Computed values

α-TeO2 (P41212) by DFT-r2SCAN → mass density 5.86 g/cm3, atomisation energy per atom 3.71 eV per atom; vs observed: density 5.9 g/cm³ (paratellurite, single crystal, 293 K), cohesive energy 241.8 kcal/mol
tetragonal Y2CuO4 (I4/mmm) by DFT-r2SCAN → mass density 5.90 g/cm3, energy above the convex hull of competing phases 29 meV atom⁻¹, atomisation energy per atom 6.31 eV per atom
zabuyelite (Li2CO3) (C2/c) by DFT-PBE → mass density 2.02 g/cm3, energy above the convex hull of competing phases -208 meV atom⁻¹, atomisation energy per atom 5.32 eV per atom; vs observed: density 2.11 g/cm³ (monoclinic)
rhombohedral LiAl2RuO6 (R3) by DFT-r2SCAN → mass density 4.66 g/cm3, energy above the convex hull of competing phases 51 meV atom⁻¹, atomisation energy per atom 5.56 eV per atom
tetragonal CaMnBi2 (P4/nmm) by r²SCAN+rVV10 → mass density 7.71 g/cm3, energy above the convex hull of competing phases -24 meV atom⁻¹, atomisation energy per atom 3.21 eV per atom, density of states at the Fermi level 0.23 per eV per atom
monoclinic Ca2LuF7 (C2/c) by DFT-r2SCAN → mass density 5.18 g/cm3, energy above the convex hull of competing phases 56 meV atom⁻¹, atomisation energy per atom 5.71 eV per atom
monoclinic Mn2CrI3Br4 (C2/m) by r²SCAN+rVV10 → mass density 4.53 g/cm3, atomisation energy per atom 2.91 eV per atom
cubic La3Cu3Bi4 (I-43d) by DFT-PBE → mass density 9.24 g/cm3, energy above the convex hull of competing phases -20 meV atom⁻¹, atomisation energy per atom 4.01 eV per atom
rhombohedral MgVI4 (R-3m) by r²SCAN+rVV10 → mass density 4.85 g/cm3, energy above the convex hull of competing phases 2 meV atom⁻¹, atomisation energy per atom 3.13 eV per atom
monoclinic Sr2LaNbO6 (Pc) by DFT-r2SCAN → mass density 5.58 g/cm3, energy above the convex hull of competing phases 9 meV atom⁻¹, atomisation energy per atom 6.40 eV per atom
hexagonal SiO2 (P63/mmc), NSP calculation by r²SCAN+U → mass density 1.00 g/cm3; vs observed: SiO2 (phase not stated): density 2.6 g/cm³ (not fused silica)
rock-salt TiC (Fm-3m) by r²SCAN+rVV10 → mass density 4.93 g/cm3, energy above the convex hull of competing phases -53 meV atom⁻¹, atomisation energy per atom 7.33 eV per atom, density of states at the Fermi level 0.12 per eV per atom; vs observed: density 4.92 g/cm³ (face centered cubic), cohesive energy 7.3 eV per atom (rock salt)